{"compound": "reaction Ni(EtCp)2* + O* → Ni(cyclo[C(CHCH3)CHCHCHCH])(EtCp)* + OH* on Ni(111)", "method": "harmonic transition-state theory on rev-vdW-DF2", "remark": "this method missed its lab check on barriers; the barrier may be too low, as DFT didn't follow the whole path", "log₁₀(k1/s⁻¹), forward step, per site with θ = 1 for each adsorbed reactant, T = 200 °C": 4.2, "log₁₀(k1/s⁻¹), forward step, per site with θ = 1 for each adsorbed reactant, T = 300 °C": 5.7, "log₁₀(k1/s⁻¹), forward step, per site with θ = 1 for each adsorbed reactant, T = 400 °C": 6.8, "log10 kb (s⁻¹ per site, unit coverages) at 300 °C": -7.7}
{"compound": "RhCl(PF3)2 + H → Rh(PF3)2 + HCl reaction with all species adsorbed on Rh(211)", "method": "harmonic transition-state theory on r²SCAN+rVV10//rev-vdW-DF2", "remark": "the same calculation in rev-vdW-DF2 missed its lab check on barriers; a bond is so stretched that an adsorbate may be little more than its pieces; freeing the products takes more than this barrier; the barrier may be far too high, as the path may not begin at the reactant's lowest pose; probably too high; only an estimate, as no saddle converged; the slab's lower magnetic state isn't used; a reactant or product has no intact minimum", "log₁₀(k1/s⁻¹), forward step, per site with θ = 1 for each adsorbed reactant, T = 200 °C": -0.5, "log₁₀(k1/s⁻¹), forward step, per site with θ = 1 for each adsorbed reactant, T = 300 °C": 2.2, "log₁₀(k1/s⁻¹), forward step, per site with θ = 1 for each adsorbed reactant, T = 400 °C": 4.2}
{"compound": "reaction Ru(CH3NC(CH3)NCH2)(Me-amd)* → Ru(Me-amd)* + CH3NC(CH3)NCH2* on Ru(0001)", "system": "Me-amd: N,N'-dimethylacetamidinate", "method": "harmonic transition-state theory on optB88-vdW//rev-vdW-DF2", "remark": "the same calculation in rev-vdW-DF2 missed its lab check on barriers", "log10(kf/s⁻¹) at 200 °C": 7.0, "log10(kf/s⁻¹) at 300 °C": 8.6, "log10(kf/s⁻¹) at 400 °C": 9.7, "log10 kb (s⁻¹ per site, unit coverages) at 300 °C": 6.7}
{"compound": "chlorine abstraction from CpTiCl3* by AlH2* yielding CpTiCl2* and AlH2Cl* on the Al-terminated (110) surface of Al3Ti", "method": "harmonic transition-state theory on RPBE//rev-vdW-DF2", "remark": "only an estimate, as no saddle converged", "log₁₀(k1/s⁻¹), forward step, per site with θ = 1 for each adsorbed reactant, T = 200 °C": 4.1, "log₁₀(k1/s⁻¹), forward step, per site with θ = 1 for each adsorbed reactant, T = 300 °C": 5.3, "log₁₀(k1/s⁻¹), forward step, per site with θ = 1 for each adsorbed reactant, T = 400 °C": 6.2, "log10 kb (s⁻¹ per site, unit coverages) at 300 °C": -0.1}
{"compound": "splitting of surface-bound SiOC(CH3)(CHC(CH3)(O)) into surface-bound acac and one Si adatom on the (110) face of Mo", "system": "acac: acetylacetonate", "method": "harmonic transition-state theory on r²SCAN+rVV10//rev-vdW-DF2", "remark": "the same calculation in rev-vdW-DF2 missed its lab check on barriers; the saddle has no imaginary mode on a rigid slab", "log10(kf/s⁻¹) at 200 °C": 12.1, "log10(kf/s⁻¹) at 300 °C": 12.2, "log10(kf/s⁻¹) at 400 °C": 12.3, "log10 kb (s⁻¹ per site, unit coverages) at 300 °C": 3.2}
{"compound": "decomposition of SiH2F* into SiHF* and H* over the Mo/Si-terminated (110) facet of MoSi2 in its tetragonal phase", "method": "harmonic transition-state theory on optB88-vdW//rev-vdW-DF2", "remark": "the same calculation in rev-vdW-DF2 missed its lab check on barriers", "log10(kf/s⁻¹) at 200 °C": 9.7, "log10(kf/s⁻¹) at 300 °C": 10.3, "log10(kf/s⁻¹) at 400 °C": 10.7, "log10 kb (s⁻¹ per site, unit coverages) at 300 °C": 9.2}
{"compound": "reaction Ti(N(CH3)2)* + H* → Ti* + HN(CH3)2* on Si-terminated C49-TiSi2(021) (axes a < c < b)", "method": "harmonic transition-state theory on rev-vdW-DF2", "remark": "this method missed its lab check on barriers", "log₁₀(k1/s⁻¹), forward step, per site with θ = 1 for each adsorbed reactant, T = 200 °C": -9.3, "log₁₀(k1/s⁻¹), forward step, per site with θ = 1 for each adsorbed reactant, T = 300 °C": -5.6, "log₁₀(k1/s⁻¹), forward step, per site with θ = 1 for each adsorbed reactant, T = 400 °C": -3.0, "log10 kb (s⁻¹ per site, unit coverages) at 300 °C": 3.5}
{"compound": "the reaction CH3CH2CH3* → CH3CHCH3* + H* on Co/Si-terminated CoSi(100)", "method": "harmonic transition-state theory on optB88-vdW//rev-vdW-DF2", "remark": "the same calculation in rev-vdW-DF2 missed its lab check on barriers", "log10(kf/s⁻¹) at 200 °C": 4.5, "log10(kf/s⁻¹) at 300 °C": 5.7, "log10(kf/s⁻¹) at 400 °C": 6.6, "log10 kb (s⁻¹ per site, unit coverages) at 300 °C": 9.0, "log10 of the reactive sticking coefficient at 300 °C": -4.9}